DFT results

Task: estimate the r2SCAN result for crystalline HfV on amorphous ZrO2 with 2 O/nm² between them (remark: a learned potential made the glass).
Answer: vacuum WF of the gate electrode with the dielectric removed 3.804 eV and unrelaxed work of adhesion 4.080 J m-2

Q: What does r2SCAN+rVV10 give for a SnS/GaTe heterobilayer?
A: The areal binding energy is 15.94 meV/Å^2, the interlayer spacing is 3.536 Å and the interface dipole barrier is 0.071 eV.

Q: What does r2SCAN+rVV10 give for Pm-3m BaZrO3(110) on F-43m ZnTe(110)?
A: The work of interfacial separation is 1.07 J m-2, the shortest film–substrate distance is 1.96 Å and the potential step due to the interface dipole is -1.66 eV.

Q: What does r2SCAN+rVV10 give for an Os(0001) coating on V-terminated aluminium diboride-structured VB2(0001)?
A: The work of separation (WoS) is 6.23 J m-2, the W_adh (upper limit 2 × metal surface energy) is 6.23 J m-2 and the interfacial separation is 2.20 Å.

Task: estimate the r2SCAN+rVV10 with HSE06 band edges result for an Y2SiO5(11-1) (C2/c)/Te2O5(100) (P21) stack.
Answer: E_v(Y2SiO5) - E_v(Te2O5) 0.87 eV and E_c(Y2SiO5) - E_c(Te2O5) 4.09 eV

Task: estimate the r2SCAN with HSE06 band edges result for Ag3Sb on Ge(110) (remark: this method failed its lab check).
Answer: n-type barrier height 0.70 eV and p-type barrier height -0.05 eV

Q: What does dielectric-dependent PBE0 give for amorphous BeO on monolayer MoS2 (remark: a learned potential made the glass; this method failed its lab check)?
A: The theoretical insulator bandgap E_g is 8.335 eV.

Q: What does r2SCAN+rVV10 give for NbSe3(001) (P21/m)/HfZrO4(001) (P21) [ferroelectric hafnia (100)] (remark: this method failed a lab check: work of separation)?
A: The work of interfacial separation is 0.44 J m-2.

Q: What does r2SCAN+rVV10 give for Pd(110) (Fm-3m)/YbIn(110) (Pm-3m)?
A: The work of interfacial separation is 3.86 J m-2, the shortest film–substrate distance is 2.66 Å and the work function difference (Pd minus YbIn) is 1.28 eV.

Q: What does r2SCAN with hybrid band edges give for the a-Y0.8Al0.2O1.5–GaN interface (remark: a learned potential made the glass; this method failed a lab check: barrier for electrons)?
A: The conduction band offset (Y0.8Al0.2O1.5 minus GaN) is 1.846 eV.

Task: estimate the r2SCAN+rVV10 with HSE06 band edges result for P63/mmc InSe(0001) on P-1 In4Sn3O12(001).
Answer: E_v(InSe) - E_v(In4Sn3O12) 2.08 eV and E_c(InSe) - E_c(In4Sn3O12) 0.42 eV

Task: estimate the r2SCAN+rVV10 with HSE06 band edges result for a Ti5Al2C3(0001) (R-3m)/ZrO2(001) (P42/nmc) stack (remark: this method failed a lab check: a barrier's change between two metals on one substrate).
Answer: n-type barrier height 0.63 eV and p-type barrier height 5.07 eV

Task: estimate the r2SCAN result for a-ZrO2 with a Tc3Ir overlayer (remark: a learned potential made the glass; this method failed a lab check: effective work function on HfO₂).
Answer: effective metal work function 4.421 eV

Task: estimate the HSE06 + spin-orbit coupling result for an AlAs1−xPx (x = 0.1875)/Ge heterostructure, pseudomorphic on Ge(110) (remark: this method failed a lab check: barrier for electrons).
Answer: E_c(Ge) - E_c(AlAs0.8125P0.1875) 0.068 eV

Task: estimate the r2SCAN+rVV10 result for MoP(10-10) (P-6m2)/Ca3PN(110) (Pm-3m).
Answer: shortest film–substrate distance 2.82 Å and potential step due to the interface dipole 3.17 eV

Q: What does r2SCAN+rVV10 give for Pd2Si(11-21) (P-62m)/Ga2O3(01-12) (R-3c) (remark: this method failed a lab check: work of separation)?
A: The work of interfacial separation is 1.71 J m-2.

Q: What does r2SCAN+rVV10 with HSE06 band edges give for a Sr2In2O5(100) (Ima2)/Ag3PO4(100) (P-43n) stack?
A: The E_v(Sr2In2O5) - E_v(Ag3PO4) is 0.93 eV and the E_c(Sr2In2O5) - E_c(Ag3PO4) is 1.46 eV.

Task: estimate the HSE06 + spin-orbit coupling result for an AlAs1−xSbx (x = 0.4375)/InxGa1−xSb (x = 0.0625) heterostructure, pseudomorphic on InP0.9375Sb0.0625(001).
Answer: E_c(In0.0625Ga0.9375Sb) - E_c(AlAs0.5625Sb0.4375) 0.076 eV, E_v(AlAs0.5625Sb0.4375) - E_v(In0.0625Ga0.9375Sb) -0.957 eV, theoretical energy gap of AlAs0.5625Sb0.4375 1.504 eV and theoretical energy gap of In0.0625Ga0.9375Sb 0.623 eV

Task: estimate the r2SCAN result for crystalline Ti3ZrN4 on amorphous Al2O3 with 7 O/nm² between them (remark: a learned potential made the glass).
Answer: vacuum WF of the gate electrode with the dielectric removed 5.512 eV

Q: What does r2SCAN give for a-Al2O3 with a HfOs overlayer (remark: a learned potential made the glass)?
A: The vacuum WF of the gate electrode with the dielectric removed is 3.439 eV and the unrelaxed work of adhesion is 3.639 J m-2.

Q: What does r2SCAN+rVV10 give for Ir(110) (Fm-3m)/LaCrO3(001) (Pnma)?
A: The shortest film–substrate distance is 1.95 Å and the potential step due to the interface dipole is 0.74 eV.

Task: estimate the r2SCAN+rVV10 result for an Ag(001) coating on matlockite-structured LaOCl(001).
Answer: interfacial separation 2.78 Å

Q: What does r2SCAN+rVV10 with HSE06 band edges give for a ZrNI/MgAl2Se4 heterobilayer (remark: this method failed a lab check: barrier for holes)?
A: The E_v(MgAl2Se4) - E_v(ZrNI) is -0.010 eV.

Task: estimate the r2SCAN+rVV10 result for CoAl(110) (Pm-3m)/AlP(110) (F-43m) (remark: this method failed a lab check: work of separation).
Answer: work of interfacial separation 2.16 J m-2